First-principles data

monoclinic W₂O₅ (C2/c, monoclinic), double counting: following, kelvin: 600; r2SCAN+DMFT at 600 K, paramagnetic; paramagnetic DMFT band gap: 0.0 eV; DMFT mass enhancement 1/Z: 1.41
tetragonal ZnSnBi₂ (I4̄2d, tetragonal); r2SCAN+rVV10; ρ: 7.34 g/cc; formation energy with respect to competing phases: 76 meV per atom; E_coh: 2.48 eV per atom; density of states at the Fermi level: 0.05 per eV per atom
monoclinic Sr₂Zn₂SiN₄ (P2₁/c, monoclinic); r2SCAN meta-GGA; theoretical min. direct gap: 1.26 eV
hexagonal LaCo₃Ga₂ (P6/mmm, hexagonal); r2SCAN meta-GGA; largest local moment: 1.44 μB; μ_0M_s: 0.00 T; absolute spin polarisation at the Fermi level: 0.00 %; energetic preference for ferromagnetism over the lowest-lying alternative ordering: -22 meV per magnetic atom
tetragonal SrCa₂BiN (P4/mmm, tetragonal); r2SCAN meta-GGA; formation enthalpy: -1.15 eV per atom
Li3FeN2 (Cmce); r2SCAN meta-GGA; ρ: 3.18 g/cc; formation energy with respect to competing phases: 11 meV per atom; E_coh: 3.72 eV per atom
monoclinic SrZrO₃ (P2₁/c, monoclinic); r2SCAN meta-GGA; electronic contribution to the dielectric constant from r2SCAN: 3.74
tetragonal Y₂GeO (I4̄2d, tetragonal); the relaxation of a second structure type (r2SCAN); DFT band gap change on transformation to the α-NaFeO₂-type structure: -0.46 eV; relative volume change on going to the α-NaFeO₂-type phase: -9.4 %
cubic BaSrAlRuO₆ (F4̄3m, cubic), (110) slab; r2SCAN meta-GGA; vacuum work function: 4.91 eV
orthorhombic RaSnWO₆ (Pnma, orthorhombic); r2SCAN meta-GGA; cell volume per atom: 17.0 Å^3/atom
hexagonal La₂NiMnO₆ (P6̄2c, hexagonal); derived from the RPA on the spins' coupling (on r2SCAN+U's orbitals); RPA stabilization energy of the lowest antiferro- or ferrimagnetic order over FM: 44 meV per magnetic atom
orthorhombic BaAu₃GaS₄ (Pnna, orthorhombic); r2SCAN meta-GGA; formation enthalpy: -0.84 eV per atom
Sc4MoN4 (P4/nmm); r2SCAN meta-GGA; cell volume per atom: 11.9 Å^3/atom
rhombohedral MgVO₂ (R3̄m, rhombohedral), transition: Néel; HSE06 fit to orders; HSE06 Weiss constant from a fit to ordered spin states: -1606 K
triclinic Cs₂Se₂O₇ (P1, triclinic); r2SCAN meta-GGA; theoretical band gap: 4.16 eV
orthorhombic YCrNbO₆ (Pmn2₁, orthorhombic); r2SCAN+U; cell volume per atom: 11.4 Å^3/atom